DFT results

1. (C₃H₆O)(Br₂) (space group C2/c, #15): r2SCAN+rVV10 mean Bader charge (C) 0.29 e, mean Bader charge (H) 0.07 e, mean Bader charge (O) -1.16 e, mean Bader charge (Br) -0.04 e
2. AuFeTe₄ (space group C2/m, #12): r2SCAN+rVV10 mean Bader basin volume (Fe) 12.9 Å³, mean Bader basin volume (Au) 22.6 Å³, mean Bader basin volume (Te) 29.4 Å³
3. Mg₄Pd₅Y (space group P4/mmm, #123): r²SCAN interband ε2 (3 eV) 6.4, interband ε2 (5 eV) 4.6
4. Ag₂C₂La₅ (space group Pbam, #55): r²SCAN net moment 0.10 μB per atom
5. Al₆Au₁₂Sr (space group R-3m, #166): r²SCAN interband ε2 (0.5 eV) 164, interband ε2 (0.75 eV) 93, interband ε2 (1 eV) 56, interband ε2 (1.25 eV) 35, interband ε2 (1.5 eV) 26, interband ε2 (2 eV) 14
6. CaCuO₆Se₂ (space group C2/c, #15): r2SCAN shifted to the HSE06 gap onset of direct absorption at 1 per μm 3.97 eV, calculated onset above band gap 0.02 eV, onset of direct absorption at 10 per μm 3.97 eV, direct absorption at 589 nm 0.00 per μm, efficiency of an ideal solar cell 0.5 μm thick by direct absorption 0.0 %
7. Sc₃Si₃Zr₂ (space group P6₃/mcm, #193): r²SCAN quadrupole coupling size (Zr) 9.39 MHz, highest NQR line (Zr) 2.82 MHz, field gradient Vzz (Si) 3.18 ×10²¹ V/m², field gradient's asymmetry (Si) 0.62
8. La₂MgNi₉ (space group R3m, #160): r²SCAN plasma frequency 2.18 eV, rms Fermi velocity 1.90 ×10⁵ m/s, resistivity times mean free path 21.3 ×10⁻¹⁶ Ω m², lowest plasma frequency 1.92 eV, highest plasma frequency 2.30 eV, resistivity times mean free path along best axis 20.0 ×10⁻¹⁶ Ω m²
9. CeScBr6 (space group P-31m): r2SCAN+rVV10 distance to the next valence band of its spin 1.61 eV, distance to the valence top of the other spin 1.63 eV
10. LiAgMgBr4 (space group Imma): HSE calculated least direct gap 4.13 eV, calculated band gap with spin-orbit coupling 4.07 eV
11. GaLaNiRhSb (space group P4/nmm, #129): r²SCAN width of hyperbolic range 0.00 eV, mean interband ε2 from 800 to 2500 nm 31
12. GaNi₄Zn₃ (space group Pmma, #51): r²SCAN calculated band gap 0.00 eV
13. alpha-As₂Te₃ (space group C2/m, #12): r2SCAN+rVV10 mean Bader basin volume (As) 21.7 Å³, mean Bader basin volume (Te) 34.4 Å³
14. ScSe₃Y (space group C2, #5): r2SCAN+rVV10 electron mass (at 2° from [101]) 0.28 m_e, electron mass (along b) 0.35 m_e, electron mass (along [10−1]) 1.7 m_e
15. Ga₂IrLa (space group P2₁/m, #11): r²SCAN mean Bader charge (La) 1.48 e, mean Bader charge (Ir) -1.56 e, mean Bader charge (Ga) 0.04 e
16. Cs₂F₆IrLi (space group Fm-3m, #225): r2SCAN shifted to the HSE06 gap onset of direct absorption at 10 per μm 8.16 eV, direct absorption at 589 nm 0.00 per μm, efficiency of an ideal solar cell 0.5 μm thick by direct absorption 0.0 %